Crystal  Case  Functional  Remark  Result
amorphous oxide of In and Ga in the atomic ratio 2:1  In atom (bonded to 6 O; 2.59 Å from the defect) at an O vacancy holding two H (charge +2; as one H on metal and a hydroxyl; the missing O was bonded to 4 In; nearest metals In at 2.1 Å, In at 2.2 Å, In at 2.5 Å, In at 2.6 Å and Ga at 3.6 Å)  LAK on r2SCAN geometries  such values missed their lab check, which had only other elements; a learned potential made the glass  quadrupole coupling C_Q of ¹¹⁵In -242 MHz
amorphous oxide of In and Ga in the atomic ratio 1:1  In atom (bonded to 5 O at 2.05 to 2.16 Å), pristine structure from quench run 8  LAK on r2SCAN geometries  such values missed their lab check, which had only other elements; a learned potential made the glass  quadrupole coupling C_Q of ¹¹⁵In 264 MHz
amorphous oxide of In and Zn in the atomic ratio 2:1  In atom (bonded to 6 O; 2.72 Å from the defect) at interstitial H (charge -1; as H on metal; nearest metals Zn at 1.7 Å, In at 1.9 Å, In at 2.7 Å, In at 3.1 Å and In at 3.2 Å)  r²SCAN  such values missed their lab check, which had only other elements; a learned potential made the glass; usually not the lowest form at this charge  quadrupole coupling C_Q of ¹¹⁵In -328 MHz; field-gradient asymmetry η 0.16
amorphous mixed oxide of indium, gallium and zinc in the atomic proportions 3:1:1  In atom (bonded to 5 O; 2.70 Å from the defect) at an O vacancy holding one H (charge +1; as H on metal; the missing O was bonded to 3 In and 1 Zn; nearest metals In at 2.1 Å, In at 2.2 Å, Zn at 2.6 Å, In at 2.7 Å and Zn at 2.9 Å)  LAK on r2SCAN geometries  such values missed their lab check, which had only other elements; a learned potential made the glass  quadrupole coupling C_Q of ¹¹⁵In -277 MHz